Computed values

Formula, Case, Method, Remark, Result
amorphous Si3N4 with 4.3 NH2 and 4.3 NH per nm², "benzotriazole adsorbed, 1.16 nm² cell, gas at 10 Pa", transition-state theory on rev-vdW-DF2//r²SCAN+rVV10, not checked against measurements; one patch of a glass that a learned potential made; the slab has a lower form, "log10 of the equilibrium fractional coverage by the intact molecule at 250 °C, ignoring reactions -3.9"
a-SiO2 with an OH site density of 4.1 sites/nm², "MoO2Cl2 adsorbed on a full inhibitor layer of ethanol (bound by EtOH + OH* → C2H5O* + H2O; 3.4 per nm²), 1.45 nm² cell, gas at 10 Pa", transition-state theory on rev-vdW-DF2//r²SCAN+rVV10, not checked against measurements; one patch of a glass that a learned potential made; the slab has a lower form; with estimated vibrations, "log10 of the equilibrium fractional coverage by the intact molecule at 400 °C, ignoring reactions -9.9"
clean (110) facet of W, "bis(ethylbenzene)molybdenum adsorbed on a full inhibitor layer of aniline (bound by aniline → C6H6N* + ½ H2; 2.0 per nm²), less one molecule per cell,, 1.48 nm² cell, gas at 10 Pa", transition-state theory on r²SCAN+rVV10, not checked against measurements; a structure isn't fully relaxed; with estimated vibrations, "log10 of the equilibrium fractional coverage by the intact molecule at 250 °C, ignoring reactions 0.0"
clean (110) facet of Mo, "bis(ethylcyclopentadienyl)ruthenium adsorbed on a full inhibitor layer of (dimethylamino)trimethylsilane (bound by SiMe3(NMe2) → SiC5H14N* + ½ H2; 2.0 per nm²), less one molecule per cell,, 1.54 nm² cell, gas at 10 Pa", transition-state theory on optB88-vdW//r²SCAN+rVV10, not checked against measurements; with estimated vibrations, "log10 of the equilibrium fractional coverage by the intact molecule at 250 °C, ignoring reactions 0.0"
a-Al2O3 with an OH site density of 7.2 sites/nm², "H2 adsorbed on a full inhibitor layer of pyrrole (bound by pyrrole + OH* → C4H4N* + H2O; 2.7 per nm²), 1.11 nm² cell, gas at 10 Pa", transition-state theory on rev-vdW-DF2//r²SCAN+rVV10, r2SCAN+rVV10 missed its lab check on layers' densities and losses; one patch of a glass that a learned potential made; the slab has a lower form, "log10 of the equilibrium fractional coverage by the intact molecule at 250 °C, ignoring reactions -8.4"
clean (0001) facet of Ru, "MoCl5 adsorbed on a full inhibitor layer of ethanol (bound by EtOH → C2H5O* + ½ H2; 5.7 per nm²), 1.57 nm² cell, gas at 10 Pa", transition-state theory on optB88-vdW//r²SCAN+rVV10, "not checked against measurements; it binds more strongly between the inhibitors; the adsorbed precursor is ionized, so this holds only at about one per cell; with estimated vibrations", "log10 of the equilibrium fractional coverage by the intact molecule at 400 °C, ignoring reactions -1.4"
"native oxide of tungsten, modeled as amorphous WO3 with 4.1 OH per nm²", "(cyclopentadienyl)tris(dimethylamido)hafnium adsorbed, 1.46 nm² cell, gas at 10 Pa", transition-state theory on HSE06-D3(BJ)//r²SCAN+rVV10, not checked against measurements; one patch of a glass that a learned potential made, "log10 of the equilibrium fractional coverage by the intact molecule at 250 °C, ignoring reactions -4.0"
a-HfO2 with an OH site density of 6.7 sites/nm², "HfCl4 adsorbed on a full inhibitor layer of 3-hexyne (bound by hexyne + H* → C6H11*; 2.5 per nm²), 1.19 nm² cell, gas at 10 Pa", transition-state theory on optB88-vdW//r²SCAN+rVV10, not checked against measurements; one patch of a glass that a learned potential made; with estimated vibrations, "log10 of the equilibrium fractional coverage by the intact molecule at 250 °C, ignoring reactions -0.4"
TiN(100) (clean surface), "bis(tert-butylimido)bis(dimethylamido)molybdenum adsorbed, 1.78 nm² cell, gas at 10 Pa", transition-state theory on optB88-vdW//r²SCAN+rVV10, not checked against measurements, "log10 of the equilibrium fractional coverage by the intact molecule at 250 °C, ignoring reactions 0.0"
clean (111) facet of Cu, "H2 adsorbed on a full inhibitor layer of 2,2,6,6-tetramethyl-3,5-heptanedione (enol) (bound by Hthd → C11H19O2* + ½ H2; 1.3 per nm²), 1.48 nm² cell, gas at 10 Pa", transition-state theory on optB88-vdW//r²SCAN+rVV10, r2SCAN+rVV10 missed its lab check on layers' densities and losses, "log10 of the equilibrium fractional coverage by the intact molecule at 250 °C, ignoring reactions -9.0"
"hydroxylated wurtzite ZnO(0001), with 5.6 bridging OH per nm²", "(dimethylamino)trimethylsilane adsorbed, 1.08 nm² cell, gas at 10 Pa", transition-state theory on ωB97M-V//r²SCAN+rVV10, not checked against measurements; includes a rearrangement of the surface; the polar slab has an unscreened field, "log10 of the equilibrium fractional coverage by the intact molecule at 250 °C, ignoring reactions -6.3"
clean C54-TiSi2(001), "MoCl5 adsorbed on a full inhibitor layer of butylphosphonic acid (bound by BuPO3H2 → PC4H10O3* + H*; 3.8 per nm²), 1.57 nm² cell, gas at 10 Pa", transition-state theory on rev-vdW-DF2//r²SCAN+rVV10, "not checked against measurements; each molecule is taken to wait as the bound ion; the adsorbed precursor is ionized, so this holds only at about one per cell; the slab has a lower form; with estimated vibrations", "log10 of the equilibrium fractional coverage by the intact molecule at 400 °C, ignoring reactions -1.4"